Computed values

Task: estimate the r²SCAN+rVV10 result for the reaction HBpin → C6H12BO2* + H* (by C-H scission; HBpin = pinacolborane) on clean (111) facet of Cu (slab cell with a surface area of 0.88 nm²).
Answer: q_Bader of the reacting Cu atom at the transition state 0.17 e, q_Bader of the reacting C atom at the transition state -0.18 e and q_Bader of the reacting H atom at the transition state -0.11 e

Task: estimate the DD-r²SCAN result for the point defect Cu_i in low quartz (silicon(IV) oxide) (lowest formation energy configuration for each q) (remark: not checked against measurements).
Answer: (+2/+1) CTL above the VBM 3.51 eV, ∂(ε(+2/+1) − E_VBM)/∂P 52 meV/GPa and d[EC − ε(+2/+1)]/dP 77 meV/GPa

Task: estimate the LAK on r²SCAN geometries result for an O atom (bonded to 3 In and 1 Ga at 2.00 to 2.23 Å) in amorphous indium gallium oxide with an atomic In:Ga ratio of 1:2 (sample 2, generated by quenching, no defect introduced) (remark: such values missed their lab check; a learned potential made the glass).
Answer: ¹⁷O quadrupole coupling constant (C_Q) 1.61 MHz

Task: estimate the scalar-relativistic ωB97M-V result for the isolated neutral He–Be diatomic system (unrestricted formalism, lowest electronic state obtained) (remark: unlike r2SCAN's).
Answer: N↑ − N↓ at 0.125 Å separation 0.00, N↑ − N↓ at 0.6 Å separation 0.00, N↑ − N↓ at 0.7 Å separation 0.00, N↑ − N↓ at 0.8 Å separation 0.00 and N↑ − N↓ at 0.9 Å separation 0.00

Q: What does RPBE give for NH2 adsorbed on bare Ru(0001) (coverage 0.99 per nm², intact)?
A: The minimum N-Ru distance between adsorbate N and surface Ru is 2.13 Å.

Task: estimate the r²SCAN ΔSCF on HSE06 geometries result for an In atom (bonded to 5 O at 2.05 to 2.26 Å; 2.8 Å from the defect's centre; 2.4 Å into the amorphous In2O3 from the interface) at an O vacancy with added NH (charge +4; 1.3 Å into the amorphous In2O3 from the interface) in a stack of amorphous HfO2 on amorphous In2O3 (remark: atoms' shifts narrowly missed their lab check; one small model of the interface; includes a wider rearrangement of the stack; atoms move off their sites; the passivant doesn't stay bonded at the defect).
Answer: ΔEB(In 3d) relative to the same atom in the defect-free system 0.66 eV

Q: What does rev-vdW-DF2 give for cyclo[CCHCHCHCHCH] adsorbed on Al-terminated γ-TiAl(110)?
A: The adsorbate net charge from Bader charge analysis is -0.88 e, the work function change upon adsorption at one adsorbate per 1.37 nm² is -0.42 eV and the largest harmonic frequency of the adsorbed species is 3096 cm-1.

Q: What does HSE06 on r²SCAN geometries give for heavily thallium-doped germanium (Fd-3m, 3.12% of sites substituted, 1.4×10²¹ cm⁻³) (periodic neutral impurities, r2SCAN lattice of the undoped host, spin-orbit coupling neglected, conduction band minimum taken at the L point) (remark: this method missed its lab check; the band edge that is followed isn't the host's outermost in this method)?
A: The computed doping-induced band gap change between the host-like band edges is -0.182 eV.

Q: What does ωB97M-V//ωB97X-D3(BJ) give for the gas-phase dissociative ionization e⁻ + In(vinyl)3 → In(vinyl)2 + C2H3⁺ + 2 e⁻ (remark: not checked against measurements)?
A: The 0 K thermochemical limit for the reaction is 11.58 eV.

Task: estimate the B2GP-PLYP-D3(BJ)//ωB97X-D3(BJ) result for gaseous MoO2(NH2) (name: amidodioxomolybdenum) (remark: not checked against measurements).
Answer: vertical ionisation energy (VIE) 8.49 eV, adiabatic ionization energy (AIE) 8.26 eV, EA_v 1.31 eV, adiabatic EA 1.53 eV and vertical detachment energy (VDE) of the anion 1.53 eV

Q: What does r²SCAN-D4/SMD//B3LYP-D4 give for the aqueous cleavage of the Si-H bond of Si(GeH3)(SiH3)(OH)-H (a cluster model of SiGe) by OH⁻ (3 further explicit waters, etchant at 1 mol/L, associative path) (remark: this method missed its lab check)?
A: The relative Gibbs energy of the pre-reactive complex (25 °C, separated reactants as zero) is -18.5 kJ/mol, the G_rel of the Si–O bond-forming, H-transfer transition state TS1 (25 °C, zero at separated reactants) is 31.8 kJ/mol, the ΔGIM relative to the sum of the isolated reactants (adduct intermediate, T = 25 °C) is 1.2 kJ/mol, the TS2 free energy referenced to the infinitely separated reactants (Si–H bond rupture and 2-fold H transfer, 25 °C) is 27.4 kJ/mol and the Gibbs energy ΔG of the post-reactive complex relative to the reactants at infinite separation (25 °C) is -91.8 kJ/mol.

Q: What does HSE06 on r²SCAN geometries give for an O atom (bonded to 4 In; 3.09 Å from the defect) at an O vacancy (charge +2; the missing O was bonded to 4 In; nearest metals In at 2.2 Å, In at 2.4 Å, In at 2.4 Å, In at 2.7 Å and In at 4.0 Å) in amorphous In2O3 (remark: such values missed their lab check; a learned potential made the glass)?
A: The ¹⁷O quadrupole coupling constant (C_Q) is -1.75 MHz.

Task: estimate the transition-state theory on ωB97M-V//r²SCAN+rVV10 result for the reaction HfI4 → HfI4* (between the inhibitors) at a full inhibitor layer of (dimethylamino)trimethylsilane (bound by SiMe3(NMe2) + H* → SiC3H9* + C2H7N; 2.5 per nm²), less one molecule per cell, on amorphous HfO2 with 6.7 OH per nm² (1.19 nm² cell, gas at 10 Pa) (remark: not checked against measurements; a higher saddle may lie on the way; a lower path may exist; from a constrained structure, not a true saddle; one patch of a glass that a learned potential made; the product can fall back, so it assumes a further step that takes 1 s; the top may be a constrained point on the way into the layer; with estimated vibrations).
Answer: log10 of the net rate per site in s⁻¹ at 150 °C, ignoring competing reactions -1.0, log10 of the net rate per site in s⁻¹ at 250 °C, ignoring competing reactions 1.8 and log10 of the net rate per site in s⁻¹ at 350 °C, ignoring competing reactions 2.7

Task: estimate the r²SCAN result for a Ga atom (with a share of the trapped electrons; neighbours O at 1.86, 1.89 and 1.97 Å; nearest metal Zn at 2.49 Å; 1.37 Å from the defect) at an O vacancy (charge 0; the missing O was bonded to 1 In, 1 Ga and 1 Zn; nearest metals Ga at 1.4 Å, Zn at 1.8 Å, In at 2.2 Å, Zn at 3.0 Å and In at 3.5 Å) in low-density non-crystalline InGaZnO4 (mass density 5.24 g/cm³) (remark: a learned potential made the glass).
Answer: gain ΔNs in sphere-integrated s-state occupation, referenced to the same atom in the defect-free system 0.10

Task: estimate the HSE06 on r²SCAN geometries result for a Zn atom (bonded to 4 O at 1.96 to 2.04 Å) in amorphous In-Ga-Zn oxide (In:Ga:Zn = 1:3:2) (defect-free, quenched sample 7) (remark: such values missed their lab check; a learned potential made the glass).
Answer: ⁶⁷Zn quadrupole coupling C_Q (eQV_zz/h) 31.2 MHz

Task: estimate the B2GP-PLYP-D3(BJ)//ωB97X-D3(BJ) result for the gas-phase dissociative electron attachment e⁻ + 1-C4H8 → CH3CH2CHCH + H⁻ (parent molecule: 1-butene) (remark: not checked against measurements).
Answer: 0 K thermochemical limit for the reaction 4.15 eV

Task: estimate the rev-vdW-DF2 result for the dissociation of MoO(NH)Cl* into MoOCl* and NH* on Mo/N-terminated β-Mo2N(001) (remark: this method missed its lab check).
Answer: transition-state energy relative to the adsorbed reactant 0.88 eV

Task: estimate the r²SCAN result for an O atom (bonded to 1 In and 3 Zn; 3.00 Å from the defect) at an O vacancy holding one H (charge +1; as H on metal; the missing O was bonded to 1 In and 3 Zn; nearest metals Zn at 1.8 Å, In at 2.1 Å, Zn at 2.4 Å, Zn at 2.4 Å and In at 3.6 Å) in amorphous multicomponent oxide with In, Ga and Zn cations in a mole ratio of 5:1:6 (remark: not checked against measurements; a learned potential made the glass; without the cell's charged background, about 0.2 eV higher per unit of positive charge; with the core hole its sign may differ).
Answer: O 1s BE shift (initial state only) vs. mean O BE of the defect-free film 0.39 eV and initial-state O 1s core-level shift (CLS) from the same atom's binding energy in the pristine structure 0.07 eV

Q: What does scalar-relativistic MP2 give for the isolated neutral Sn–W diatomic system (head-on approach along the lowest potential curve found, at the stated c.m. energy) (remark: not checked against measurements; lacks spin-orbit coupling, which matters here)?
A: The distance of closest approach at 1 eV is 2.049 Å, the distance of closest approach at 3 eV is 1.964 Å, the distance of closest approach at 10 eV is 1.757 Å, the distance of closest approach at 30 eV is 1.523 Å and the distance of closest approach at 100 eV is 1.241 Å.

Task: estimate the r²SCAN result for silicon on the gallium sublattice at a threading mixed dislocation with b = 1/3⟨11-23⟩ in gallium mononitride (GaN) (P63mc) (Burgers vector b = 1/3⟨11-23⟩, ξ ∥ [0001], glide plane (1-100), most stable core structure found, defect spacing of 10.4 Å along the dislocation line) (remark: this method missed its lab check in Si; the core shifts or is rebuilt, so it depends on the defects' spacing; may not be converged with the cell's size; the clean core glided as it trapped holes).
Answer: segregation energy to the dislocation with EF at VBM + 0.5 eV, sign chosen so that positive means attraction 0.96 eV and segregation energy to the dislocation with EF at VBM + 1.99 eV, sign chosen so that positive means attraction 1.14 eV

Task: estimate the harmonic transition-state theory on r²SCAN+rVV10//rev-vdW-DF2 result for the reaction Ni(dmap)* → Ni* + dmap* on Si-terminated NiSi2(111) (dmap: 1-dimethylamino-2-propoxide) (remark: the same calculation in rev-vdW-DF2 missed its lab check on barriers; no saddle was found on the path).
Answer: log10 of the forward rate constant in s⁻¹ at 200 °C 7.9, log10 of the forward rate constant in s⁻¹ at 300 °C 9.1, log10 of the forward rate constant in s⁻¹ at 400 °C 10.0 and log₁₀(k_−1/s⁻¹), reverse step, per site with θ = 1 for each reacting adsorbate, T = 300 °C 10.5

Q: What does ωB97X-D3(BJ) give for an intermediate of the gas-phase ligand exchange TiBr4 + AlI3 → TiBr3I + AlBrI2 (singlet, with both the old and the new bonds)?
A: The d(Al–Br) for the bond formed by the reaction is 2.37 Å and the Mayer bond order for the aluminum–bromine bond established in the course of the reaction is 0.76.

Q: What does HSE06 (partly with r²SCAN force constants) + T-matrix and Boltzmann transport give for the point defect C_In in zinc-blende indium monoarsenide (F-43m) (defects of charge +1 at 1×10²⁰ cm⁻³, 300 K, single-mode relaxation time approximation, no scattering by free electrons or holes) (remark: the same calculation in r2SCAN missed its lab check on dopants that give free carriers; the defect's scattering is probably a little low; from a small supercell, whose images affect the defect strongly)?
A: The phonon frequency at 50% cumulative lattice thermal conductivity is 0.97 THz and the phonon mean free path Λ corresponding to a normalized cumulative thermal conductivity of 50% is 480 nm.

Q: What does r²SCAN+rVV10 give for MoCl5 adsorbed on amorphous Ta2O5 surface bearing 4.7 OH groups per nm² (slab cell with a surface area of 1.27 nm²) (remark: includes a surface proton's move; one patch of a glass that a learned potential made; the slab has a lower form)?
A: The difference in cell dipole moment, after minus before adsorption (positive if its positive end points outward) is -1.34 e Å, the zero-point vibrational energy correction to E_ads is 0.03 eV and the ΔS_ads^harm at 250 °C, 1 bar is -195 J/(mol K).